Calculated properties

Q: What does GGA-PBE give for BaHf2O6Sr (Cmmm)?
A: The effective mass of electrons is 0.50 m_0.

Task: estimate the GGA-PBEsol result for the Nb(Ti) defect in titanium monosilicide (Cmmm) (with 12.5% niobium).
Answer: lattice constant a 3.584 Å, lattice parameter b 4.199 Å, c lattice constant 3.794 Å, doped-site bond distance d_avg, averaged over the 12 nearest neighbours 2.751 Å and relative variation of the volume per atom 1.133 %

Task: estimate the GGA-PBE result for a (11-20)-oriented surface of C2HfSi (R3m) (t_film = 6.6 Å).
Answer: E_surf 1.5 J/m2

Task: estimate the r²SCAN result for GeSnTe2 (P4/mmm).
Answer: atomic volume 30 Å³ per atom

Q: What does GGA-PBEsol give for a 2D sheet of 3R-tungsten disulphide (number of layers: 2)?
A: The direction-averaged hole mass m_h (harmonic mean) is 1.014 m_0.

Task: estimate the WC result for Ni substituting for Ag (site 1 of 2) in LiAg3 (I4/mmm) (16.7% Ni).
Answer: electronic DOS in a window of about ±0.4 eV centered on the Fermi energy 0.366 states/eV per atom

Q: What does LAK give for O7Sc2Ti2 (C2/m) (remark: doubtful: it includes the strain energy of another functional's geometry)?
A: The formation energy per atom is -3.6 eV/atom.

Q: What does GGA-PBE give for Sc3In2GaN6 (P2/m)?
A: The effective mass of electrons is 0.51 m_0.

Task: estimate the HSE06@PBE result for the (100) surface of CdZn2S3 (I-4m2) (7.9 Å film).
Answer: ionization potential 6.7 eV

Q: What does GGA-PBEsol give for Al3As2Sb (I-4m2)?
A: The crystal density is 3.912 g/cc, the mean nearest-neighbor separation is 2.509 Å and the mean bond length at the Al site for 4-fold coordination is 2.532 Å.

Experiment gives bulk ZnO (P63mc) a band gap of 3.2 eV (300 K).
Task: estimate the PBE+D3(BJ) result for the (001) surface of rock-salt ZnO (Fm-3m) (10.7 Å film).
Answer: calculated min. direct gap 2.186 eV

Q: What does optB86b-vdW give for In2Ni3Sb2 (Cm)?
A: The electronic DOS in a window of about ±0.4 eV centered on the Fermi energy is 0.477 states/eV per atom.

Task: estimate the GGA-PBE result for the N(O) defect in t-zirconium dioxide (with 6.25% nitrogen).
Answer: lattice constant a 3.647 Å, c lattice constant 5.247 Å, doped-site bond distance d_avg, averaged over the 2 nearest neighbours 2.094 Å and relative variation of the volume per atom 0.712 %

Q: What does GW (G₀W₀@PBE) give for Mg3O4Zn (Pm-3m)?
A: The calculated energy band gap is 4.5 eV.

Task: estimate the PBE+D3(BJ) result for the Ti(Mo) defect (site 1 of 3) in Mo3ReSe8 (Pmm2) (substituted fraction x = 1/6).
Answer: lattice constant a 3.302 Å, lattice parameter b 12.34 Å, c lattice constant 5.702 Å, doped-site bond distance d_avg, averaged over the 6 nearest neighbours 2.521 Å and relative variation of the volume per atom -1.247 %

Q: What does PET-OMAD-S+D3(BJ) (machine-learned potential) give for MoSeTe (R3m)?
A: The atomic volume is 21 Å³ per atom.

Task: estimate the GGA-PBEsol result for a (11-20) slab of Al3NiPt (approximately 8 Å thick).
Answer: work function φ 4.8 eV

Q: What does PET-OMat-S (machine-learned potential) give for a (1 1 1)-oriented surface of CaF2-type cobalt disilicide (t_film = 12.2 Å)?
A: The E_surf is 1.3 J/m2.

Task: estimate the r²SCAN result for C3Li2N3NaO3 (Cm).
Answer: effective mass of electrons 0.66 m_0

Q: What does GGA-PBE give for a (0 0 1)-oriented surface of gallium bismuthide (P4/nmm) (t_film = 14.1 Å)?
A: The work function φ is 4.3 eV.

Q: What does r²SCAN give for N2ScTi (P4/mmm) (remark: doubtful: it includes the strain energy of another functional's geometry)?
A: The mixing energy relative to TiN and ScN in the Fm-3m structure is 38.16 meV atom⁻¹.

Task: estimate the PET-MAD-S 1.6 (machine-learned potential) result for Cs substituting for Rb in vacancy-ordered double perovskite Rb2TeBr6 (Fm-3m) (1 in 8).
Answer: ΔE_sub -0.3 eV

Task: estimate the r²SCAN result for a (0 0 1)-oriented surface of chromium monoboride (Cmcm) (t_film = 8.7 Å) (remark: doubtful: it includes the strain energy of another functional's geometry).
Answer: E_surf 3.7 J/m2

Task: estimate the GFN1-xTB (tight binding) result for Si3Sn (Fmm2).
Answer: atomic volume 25 Å³ per atom